Computed values

monoclinic HfO2 in P21/c, Os on Hf's site, charge -1, spin 1/2, about C1 symmetry, nucleus: Os with 6 O at 2.01 to 2.21 Å, part of the defect and with the most spin by PBEsol on HSE06 geometries (remark: transition-metal guests' couplings missed their lab check; the orbital term is left out, and may be large; the isotropic part lacks core polarization) => b(¹⁸⁹Os) (with A∥ = a + 2b) 73.8 MHz
Si(001)–SiO₂ interface subjected to a biaxial compression of 1.5%, O atom (bonded to 2 Si at 1.62 to 1.64 Å with an angle of 131°; 2.5 Å from the defect's centre; 2.9 Å into the amorphous SiO2 from the interface) at an O vacancy (charge 0; 2.7 Å into the amorphous SiO2 from the interface) in a stack by r2SCAN ΔSCF on HSE06 geometries (remark: atoms' shifts narrowly missed their lab check; one small model of the interface) => O 1s core-level shift (CLS) referenced to the same atom in the defect-free cell -0.30 eV
gaseous NbF5(NHMe2), name: (dimethylamine)pentafluoroniobium by binary-encounter-Bethe (BEB) theory on G0W0 levels//ωB97X-D3(BJ) (remark: not checked against measurements) => σ_ion (total, electron impact, 12 eV) 0.000250 Å², σ_ion (total, electron impact, 15 eV) 0.361 Å², σ_ion (total, electron impact, 20 eV) 3.39 Å², σ_ion (total, electron impact, 30 eV) 8.97 Å², σ_ion (total, electron impact, 50 eV) 14.7 Å², σ_ion (total, electron impact, 70 eV) 16.9 Å²
4H-SiC in P63mc, Sc on Si's site next to Ti on Si's site, 4H polytype, charge 0, spin 1/2, on the quasi-cubic site of Si and the quasi-cubic site of Si, about C1 symmetry, nucleus: Si with 4 C at 1.86 to 1.88 Å, 1.86 Å from the atom with the most spin, mean of 2 alike by PBEsol on HSE06 geometries (remark: the isotropic part lacks core polarization) => isotropic hyperfine interaction with the ²⁹Si nucleus 14.5 MHz, ²⁹Si dipolar hyperfine coupling T (A∥ = a_iso + 2T) 0.31 MHz
amorphous In-Ga-Zn oxide (In:Ga:Zn = 2:1:2), O atom (bonded to 2 In, 1 Ga and 1 Zn; to 1 In, 1 Ga and 1 Zn without the defect; 2.45 Å from the defect) at an O vacancy holding one H (charge -1; as H on metal; the missing O was bonded to 2 In and 1 Ga; nearest metals Ga at 1.6 Å, In at 1.6 Å, In at 2.8 Å, Ga at 3.2 Å and Zn at 3.5 Å) by DFT (r2SCAN) (remark: such values missed their lab check; a learned potential made the glass; it may ionize in a larger cell; metals trap two of the electrons, and in HSE06 such forms are almost never as stable as charge +1) => ¹⁷O quadrupolar coupling constant C_Q 1.09 MHz, EFG tensor asymmetry 0.33
aqueous etch step in which the Si-O bond of the Zr-silicate cluster SiF₃-OZr(OH)₃ is acid-hydrolyzed with H₃O⁺, 3 further explicit waters, etchant at 1 mol/L, associative path by LC-ωPBE-D3(BJ)/SMD//B3LYP-D4 (remark: this method missed its lab check; the metal has fewer neighbors than in many solids, so may react far more easily than its film; the metal may hold too few waters; forms with a further bridge, which can be much lower, were left out) => Gibbs energy of activation at 25 °C taken as the largest increase from the reactants or any preceding minimum 51.7 kJ mol⁻¹, log10 of the Eyring rate constant per bond (s⁻¹) at 25 °C and 1 M etchant 3.7
short-circuited Ru(0001)/ZrO₂(111)/Ru(0001) capacitor with a polar Pca2_1 film, 6 cation planes thick, hcp Ru strained to fit the film, abrupt single-domain model, polarization counted from cubic fluorite, with 1 O removed for each outermost cation at its top interface, polarized toward the top interface by PBEsol on r2SCAN+rVV10 geometries (remark: the same calculation in HSE06 missed its lab check) => n-type SBH (polarization away from the interface) 1.28 eV, Schottky barrier for electrons ΦBn (P toward the contact) 1.01 eV, p-type SBH (polarization away from the interface) 2.52 eV, hole Schottky barrier height with polarization pointing toward the interface 2.79 eV
AlN, cadmium-on-aluminum substitution, charge 0, spin 1/2, about C3v symmetry, nucleus: N with 4 Al at 1.89 Å, 2.87 Å from the atom with the most spin, mean of 3 alike by hybrid DFT (HSE06) => ¹⁴N isotropic hyperfine coupling constant 2.82 MHz, nitrogen-14 anisotropic hyperfine parameter (A∥ − a)/2 2.52 MHz, CQ(¹⁴N) 0.16 MHz, asymmetry parameter of the electric-field-gradient (EFG) tensor 0.54, local spin population from Voronoi analysis 0.044 electrons, integrated s spin density inside the atomic PAW sphere 0.002 electrons